AlNaTe<sub>2</sub> (No. 140) by PBEsol (remark: doubtful) => hole mass (harmonic mean over directions) 0.477 m_e
rutile (O<sub>2</sub>Ti), +0.75% shear deformation between [100] and [001] by GFN1-xTB (tight binding) => hole mass (harmonic mean over directions) 0.854 m_e, energy relative to the unstrained cell 0.170 meV/atom, shear stress 0.767 GPa; vs experiment: unstrained O2Ti (anatase, I41/amd): hole mass 0.8 m_e (298 K)
ordered Sn<sub>0.5</sub>Si<sub>0.5</sub>O<sub>2</sub> (No. 65), +2% (001) biaxial strain, out-of-plane dimension fixed by PBEsol+D3(BJ) => hole mass (harmonic mean over directions) 1.408 m_e
CaCH2S3Cl (C2/m) by PBEsol => hole mass (harmonic mean over directions) 1.075 m_e
ordered W<sub>0.25</sub>Mo<sub>0.75</sub>SSe (No. 8) by PBE+D3(BJ) => hole mass (harmonic mean over directions) 0.817 m_e
Ag<sub>3</sub>K<sub>2</sub>Na<sub>3</sub>Se<sub>4</sub> (No. 8), biaxial ε<sub>∥</sub> = -2%, (001) plane by PBE (remark: doubtful) => hole mass (harmonic mean over directions) 0.862 m_e
AlH<sub>3</sub> (No. 167), +1% axial strain in the [0001] direction by r2SCAN (remark: doubtful) => hole mass (harmonic mean over directions) 2.424 m_e
ordered In<sub>0.75</sub>Ga<sub>0.25</sub>Se<sub>0.5</sub>S<sub>0.5</sub> (No. 160) by LDA => hole mass (harmonic mean over directions) 0.160 m_e
Cd<sub>5</sub>MgSe<sub>5</sub>Te (No. 8) by PBEsol => hole mass (harmonic mean over directions) 0.209 m_e
BaH<sub>2</sub>Te<sub>2</sub>Ti (No. 25) by GLLB-SC => hole mass (harmonic mean over directions) 0.359 m_e
GeSb2STe3, sheet by r2SCAN (remark: doubtful: the k-points may have missed a band edge, or a crossing of bands) => hole mass (harmonic mean over directions) 0.241 m_e
F<sub>2</sub>O<sub>2</sub>W (No. 26) by rev-vdW-DF2 (remark: doubtful) => hole mass (harmonic mean over directions) 1.754 m_e